{"compound": "Mg2ZnN2", "space_group": "No. 12", "system": "(100) surface plane, thickness t = 18.5 Å", "method": "rev-vdW-DF2", "calculated band gap [eV]": 0.7}
{"compound": "In3Al2P3As2", "space_group": "Imm2", "system": "(100) surface, 6.1 Å film", "method": "HSE06", "surface energy σ [J/m2]": 0.8}
{"compound": "BaLa2Pt", "space_group": "R-3m", "system": "(11-20) surface, 6.3 Å film", "method": "HSE06", "electron work function [eV]": 2.7}
{"compound": "Sc4Ir2Zn", "space_group": "No. 12", "method": "PBEsol", "calculated band gap [eV]": 0.0}